DFT results

Si0.5Ge0.5(100), with OH on each dimer's Si and H on its Ge, on alternate sides of the row versus amorphous SiO2 with 4.1 OH per nm², initial uptake of tricarbonyl(trimethylenemethane)ruthenium with no inhibitor, p_precursor = 10 Pa / transition-state theory on ωB97M-V//r2SCAN+rVV10 (no better than guessing on published processes) (remark: r2SCAN+rVV10 missed its lab check on sticking probabilities; first steps on ideal surfaces, not a film's selectivity; one patch of a glass that a learned potential made; the limits are for a further step that takes 1 s or no time; the reference surface relaxed to a lower form; the slab has a lower form; this approach missed its lab check on selectivity; uptake on hydroxylated SiGe is rough) / lower limit of log10 of the uptake rate on hydroxylated SiGe over that on SiO2 (350 °C) -6.4 / upper limit of log10 of the uptake rate on hydroxylated SiGe over that on SiO2 (350 °C) -1.4
pristine TiN(100), reaction [C4H7O2]* + MoCl5 → Cl* + [C4H7O2]MoCl4* at a full inhibitor layer of butanoic acid (bound by nPrCOOH → C4H7O2* + ½ H2; 5.6 per nm²), in-plane cell area 1.78 nm², pressure of the gas 10 Pa / transition-state theory on rev-vdW-DF2//r2SCAN+rVV10 (remark: not checked against measurements; each molecule is taken to wait as the bound ion; from a constrained structure, not a true saddle; the adsorbed precursor is ionized, so this holds only at about one per cell; with estimated vibrations) / activation energy of the reaction from the adsorbed state, from the local Arrhenius slope at 400 °C 3.83 eV / lg(k/s⁻¹) for the reaction starting from the adsorbed state, 400 °C -17.9
bare W(110), tris(methylcyclopentadienyl)yttrium adsorbed on a full inhibitor layer of (dimethylamino)trimethylsilane (bound by SiMe3(NMe2) → SiC5H14N* + ½ H2; 2.0 per nm²), less one molecule per cell,, 1.48 nm² cell / transition-state theory on r2SCAN+rVV10 (remark: not checked against measurements; with estimated vibrations) / activation energy for molecular desorption from the Arrhenius equation at 250 °C 2.79 eV / lg(A/s⁻¹) for desorption of the undissociated molecule, T = 250 °C 19.9 / log10 of the first-order rate constant for molecular desorption in s⁻¹ at 150 °C -13.4 / log10 of the first-order rate constant for molecular desorption in s⁻¹ at 250 °C -7.0 / log10 of the first-order rate constant for molecular desorption in s⁻¹ at 350 °C -2.7
clean Cu(111) surface, HfCl4 adsorbed on a full inhibitor layer of isopropanol (bound by iPrOH → C3H7O* + ½ H2; 3.4 per nm²), less one molecule per cell,, 1.48 nm² supercell / transition-state theory on optB88-vdW//r2SCAN+rVV10 (remark: not checked against measurements; with estimated vibrations) / activation energy for molecular desorption from the Arrhenius equation at 250 °C 0.74 eV / log10 of the first-order rate constant for molecular desorption in s⁻¹ at 150 °C 8.0 / log10 of the first-order rate constant for molecular desorption in s⁻¹ at 250 °C 9.7 / log10 of the first-order rate constant for molecular desorption in s⁻¹ at 350 °C 10.8
amorphous Al₂O₃ film surface with an areal OH density of 7.2/nm², reaction O-[C6H12BO2]* + MoO2Cl2 → O-MoO2Cl* + [C6H12BO2]Cl at a full inhibitor layer of pinacolborane (bound by HBpin + H* → BC6H12O2* + H2; 2.7 per nm²), 1.11 nm² supercell / r2SCAN+rVV10 (remark: an unconfirmed saddle; one patch of a glass that a learned potential made; the slab has a lower form) / net Bader charge of the reacting O atom at the TS -1.27 e / net Bader charge of the reacting B atom at the TS 2.32 e / net Bader charge of the reacting Mo atom at the TS 2.57 e / net Bader charge of the reacting Cl atom at the TS -0.73 e
Ge(100)-(2×1), with one H on each dimer atom, reaction Ge-H* + MoF6 → Ge-MoF5* + HF, 1.28 nm² cell / optB88-vdW//r2SCAN+rVV10 (remark: not checked against measurements; the path was followed in a higher electronic state) / reaction energy with the products still adsorbed, referenced to the separated reactants -0.51 eV / byproduct desorption energy, E_des 0.46 eV
β-Si₃N₄(0001) surface terminated with 6.0 Si-H and 6.0 NH groups per nm², reaction N-H* + Ru(tmm)(CO)3 → N-Ru(CO)3(tmm·H)* (Ru(tmm)(CO)3 = tricarbonyl(trimethylenemethane)ruthenium), in-plane cell area 1.50 nm², pressure of the gas 10 Pa / transition-state theory on HSE06-D3(BJ)//r2SCAN+rVV10 (remark: r2SCAN+rVV10 missed its lab check on sticking probabilities; with estimated vibrations) / log₁₀ of the net reaction rate per surface site (s⁻¹) at 150 °C, side reactions ignored -28.8 / log₁₀ of the net reaction rate per surface site (s⁻¹) at 250 °C, side reactions ignored -23.6 / log₁₀ of the net reaction rate per surface site (s⁻¹) at 350 °C, side reactions ignored -20.1 / log₁₀ of the net reaction rate per surface site (s⁻¹) at 450 °C, side reactions ignored -17.5
amorphous MoO₃, OH coverage 4.1 nm⁻² (native MoOx model), MoO2Cl2 adsorbed on a full inhibitor layer of ethanol (bound by EtOH + OH* → C2H5O* + H2O; 3.4 per nm²), 1.46 nm² supercell / transition-state theory on r2SCAN+rVV10 (remark: not checked against measurements; one patch of a glass that a learned potential made; with estimated vibrations) / activation energy for molecular desorption from the Arrhenius equation at 400 °C 0.82 eV / lg(A/s⁻¹) for desorption of the undissociated molecule, T = 400 °C 18.1 / log10 of the first-order rate constant for molecular desorption in s⁻¹ at 250 °C 10.2 / log10 of the first-order rate constant for molecular desorption in s⁻¹ at 400 °C 12.0 / log10 of the first-order rate constant for molecular desorption in s⁻¹ at 550 °C 13.1
amorphous WO₃ with 4.1 OH/nm² (model of the native oxide on W), reaction C4H10O3P* + H2 → BuPO3H2 + H* at a full inhibitor layer of butylphosphonic acid (bound by BuPO3H2 + OH* → PC4H10O3* + H2O; 1.4 per nm²), in-plane cell area 1.46 nm², pressure of the gas 10 Pa / transition-state theory on HSE06-D3(BJ)//r2SCAN+rVV10 (remark: r2SCAN+rVV10 missed its lab check on layers' densities and losses; one patch of a glass that a learned potential made; other bonds change too) / k_B T² d ln k_des/dT for the gaseous product at 250 °C 1.23 eV / base-10 logarithm of the product desorption rate constant in s⁻¹ at 250 °C 8.7
(101) face of α-cristobalite (SiO₂) bearing 4.9 chlorine atoms per square nanometer, reaction Cl* + HfCp(NMe2)3 → NMe2* + Hf(C5H5)Cl(NMe2)2 (HfCp(NMe2)3 = (cyclopentadienyl)tris(dimethylamido)hafnium), 1.63 nm² supercell / rev-vdW-DF2//r2SCAN+rVV10 (remark: r2SCAN+rVV10 missed its lab check on barriers; a lower path may exist) / activation barrier from the adsorbed state 0.94 eV / ΔE‡ relative to the separated reactants 0.38 eV
pristine Si–Co–Si trilayer-terminated CoSi₂(111), MoO2Cl2 adsorbed on a full inhibitor layer of (dimethylamino)trimethylsilane (bound by SiMe3(NMe2) → SiC5H14N* + H*; 2.7 per nm²), 1.10 nm² supercell / rev-vdW-DF2//r2SCAN+rVV10 (remark: not checked against measurements; it binds more strongly between the inhibitors) / adsorption energy for molecular (undissociated) adsorption, negative if favourable -0.48 eV
clean Ru(0001) surface, reaction Ru(EtCp)2 → C14H17Ru* + H* (by C-H scission; Ru(EtCp)2 = bis(ethylcyclopentadienyl)ruthenium) at a full inhibitor layer of acetone (bound by acetone → C3H5O* + ½ H2; 4.4 per nm²), less one molecule per cell,, in-plane cell area 1.57 nm², pressure of the gas 10 Pa / transition-state theory on rev-vdW-DF2//r2SCAN+rVV10 (remark: not checked against measurements; an unconfirmed saddle; assumes that the H is carried off; the inhibitors move aside, over an unknown barrier; with estimated vibrations) / log₁₀ of the net reaction rate per surface site (s⁻¹) at 150 °C, side reactions ignored 2.6 / log₁₀ of the net reaction rate per surface site (s⁻¹) at 250 °C, side reactions ignored 1.8 / log₁₀ of the net reaction rate per surface site (s⁻¹) at 350 °C, side reactions ignored 1.3
hydroxylated wurtzite ZnO(0001), with 5.6 bridging OH per nm², tetrakis(dimethylamido)hafnium adsorbed on a full inhibitor layer of butanethiol (bound by BuSH + OH* → C4H9S* + H2O; 5.5 per nm²), 1.44 nm² cell / HSE06-D3(BJ)//r2SCAN+rVV10 (remark: not checked against measurements; the polar slab has an unscreened field) / adsorption energy for molecular (undissociated) adsorption, negative if favourable -0.56 eV
Si(100)-(2×1), with one NH2 and one H on each dimer, and every NH2 on the same side of the row, reaction [C4H9S]* + Ru(EtCp)2 → EtCp* + [C4H9S]Ru(EtCp) (Ru(EtCp)2 = bis(ethylcyclopentadienyl)ruthenium) at a full inhibitor layer of butanethiol (bound by BuSH + NH2* → C4H9S* + NH3; 3.4 per nm²), 1.18 nm² cell, gas at 10 Pa / transition-state theory on optB88-vdW//r2SCAN+rVV10 (remark: not checked against measurements; from a constrained structure, not a true saddle; with estimated vibrations) / lg(k/s⁻¹) for the reaction starting from the adsorbed state, 250 °C -35.7
AlN(0001), with NH2 on three in four of the top Al atoms and NH3 on the rest, carrying the product of N-H* + RuCp2 → N-Ru(C5H5)* + CpH, reaction Ru(C5H5)* + H2 → RuH* + CpH, in-plane cell area 1.00 nm², pressure of the gas 10 Pa / transition-state theory on HSE06-D3(BJ)//r2SCAN+rVV10 (remark: not checked against measurements; a structure isn't fully relaxed; an approximate top, which may be no true saddle; the polar slab has an unscreened field; the product can fall back, so it assumes a further step that takes 1 s; the reference surface relaxed to a lower form; the saddle covers only part of the step) / log₁₀ of the net reaction rate per surface site (s⁻¹) at 150 °C, side reactions ignored -23.9 / log₁₀ of the net reaction rate per surface site (s⁻¹) at 250 °C, side reactions ignored -21.3 / log₁₀ of the net reaction rate per surface site (s⁻¹) at 350 °C, side reactions ignored -17.3 / log₁₀ of the net reaction rate per surface site (s⁻¹) at 450 °C, side reactions ignored -14.0
hydroxylated rutile SnO2(110), with 4.7 terminal OH and 4.7 bridging OH per nm², tetrakis(dimethylamido)hafnium adsorbed on a full inhibitor layer of (dimethylamino)trimethylsilane (bound by SiMe3(NMe2) + H* → SiC3H9* + C2H7N; 2.3 per nm²), 1.29 nm² cell, gas at 10 Pa / transition-state theory on optB88-vdW//r2SCAN+rVV10 (remark: not checked against measurements; sensitive to the slab's thickness; with estimated vibrations) / log10 of the equilibrium fractional coverage by the intact molecule at 250 °C, ignoring reactions -8.0
hydroxylated h-La₂O₃(0001) with 10.0 OH nm⁻², reaction O-H* + Hf(NMe2)4 → O-Hf(NMe2)3* + HNMe2 (Hf(NMe2)4 = tetrakis(dimethylamido)hafnium) at a full inhibitor layer of butanethiol (bound by BuSH + OH* → C4H9S* + H2O; 5.8 per nm²), in-plane cell area 1.20 nm², pressure of the gas 10 Pa / transition-state theory on HSE06-D3(BJ)//r2SCAN+rVV10 (remark: not checked against measurements; from a constrained structure, not a true saddle; the slab has a lower form; the surface has many forms, and lower ones may exist; with estimated vibrations) / lg(k/s⁻¹) for the reaction starting from the adsorbed state, 250 °C -92.6
amorphous HfO₂ with 6.7 × 10¹⁴ F atoms/cm², reaction Hf(NMe2)4 → Hf(NMe2)3* + NMe2* (Hf(NMe2)4 = tetrakis(dimethylamido)hafnium), in-plane cell area 1.19 nm², pressure of the gas 10 Pa / transition-state theory on r2SCAN+rVV10 (remark: this method missed its lab check on sticking probabilities; a lower path may exist; one patch of a glass that a learned potential made; the product can fall back, so it assumes a further step that takes 1 s; the saddle may be that of another motion; the slab has a lower form) / log₁₀ of the net reaction rate per surface site (s⁻¹) at 150 °C, side reactions ignored -0.4 / log₁₀ of the net reaction rate per surface site (s⁻¹) at 250 °C, side reactions ignored 2.3 / log₁₀ of the net reaction rate per surface site (s⁻¹) at 350 °C, side reactions ignored 2.4 / log₁₀ of the net reaction rate per surface site (s⁻¹) at 450 °C, side reactions ignored 2.0
wurtzite CoO(0001) with 5.7 bridging OH per nm² (a model of native cobalt oxide), (1-ethyl-1,4-cyclohexadiene)(ethylbenzene)ruthenium adsorbed, 1.40 nm² supercell / transition-state theory on rev-vdW-DF2//r2SCAN+rVV10 (remark: not checked against measurements; crowded by its periodic images; this method nearly closes the oxide's gap) / activation energy for molecular desorption from the Arrhenius equation at 250 °C 0.71 eV / log10 of the first-order rate constant for molecular desorption in s⁻¹ at 150 °C 9.9 / log10 of the first-order rate constant for molecular desorption in s⁻¹ at 250 °C 11.5 / log10 of the first-order rate constant for molecular desorption in s⁻¹ at 350 °C 12.6
a-TiO₂ (4.1 OH/nm²) bearing O-MoH(C₅H₅)₂* formed by O-H* + Cp2MoH2 → O-MoH(C₅H₅)₂* + H₂, reaction MoH(C5H5)2* + H2 → MoH2(C5H5)2* + H* (with that H on an atom that held the fragment, and then MoC10H12 leaves to the gas), in-plane cell area 1.46 nm², pressure of the gas 10 Pa / transition-state theory on r2SCAN+rVV10 (remark: not checked against measurements; one patch of a glass that a learned potential made; with estimated vibrations) / k_B T² d ln k_des/dT for the gaseous product at 250 °C 1.07 eV / log10 of the frequency factor for desorption of the gaseous product in s⁻¹ at 250 °C 18.1 / base-10 logarithm of the product desorption rate constant in s⁻¹ at 250 °C 7.8
model Ru native oxide: disordered RuO₂ overlayer on Ru(0001), 3.8 OH per nm², reaction O-H* + hexyne → O-(hexyne·H)* (hexyne = 3-hexyne), 1.57 nm² supercell / r2SCAN+rVV10 (remark: not checked against measurements; a structure isn't fully relaxed; one patch of a glass that a learned potential made; other bonds change too) / reaction energy with the products still adsorbed, referenced to the separated reactants -1.78 eV
distorted bare cubic TaN(100) surface, tetrakis(dimethylamido)hafnium adsorbed on a full inhibitor layer of bis(dimethylamino)dimethylsilane (bound by SiMe2(NMe2)2 → SiC4H12N* + C2H6N*; 1.3 per nm²), 1.54 nm² supercell / rev-vdW-DF2//r2SCAN+rVV10 (remark: not checked against measurements; its electronic state is in doubt; the ideal slab's distortion is peculiar to this cell) / adsorption energy for molecular (undissociated) adsorption, negative if favourable -0.74 eV
bare Co(0001), reaction HfCl4 → HfCl3* + Cl* at a full inhibitor layer of butylphosphonic acid (bound by BuPO3H2 → PC4H10O3* + ½ H2; 5.4 per nm²), less one molecule per cell,, 1.47 nm² cell, gas at 10 Pa / transition-state theory on r2SCAN+rVV10 (remark: not checked against measurements; from a constrained structure, not a true saddle; the inhibitors move aside, over an unknown barrier; the top may be a constrained point on the way into the layer; with estimated vibrations) / log10 A (s⁻¹), reaction from the adsorbed state, 250 °C 12.4 / lg(k/s⁻¹) for the reaction starting from the adsorbed state, 250 °C 13.0 / log10 of the rate constant of the reverse reaction in s⁻¹ at 250 °C 4.9 / base-10 logarithm of the per-site forward rate in s⁻¹ at 250 °C, assuming no reverse reaction 3.6
clean Pt(111) surface, MoCl5 adsorbed on a full inhibitor layer of butanethiol (bound by BuSH → C4H9S* + ½ H2; 5.4 per nm²), less one molecule per cell,, in-plane cell area 1.67 nm², pressure of the gas 10 Pa / transition-state theory on rev-vdW-DF2//r2SCAN+rVV10 (remark: not checked against measurements; the inhibitors move aside, over an unknown barrier; with estimated vibrations) / log10 of the equilibrium fractional coverage by the intact molecule at 400 °C, ignoring reactions -5.3